First-principles data

Within r²SCAN, a (010) film of ScHf5C6 (about 10 Å thick ({110} on the underlying cubic axes), with Ti for the outermost Hf) is found to have a WF of 4.22 eV.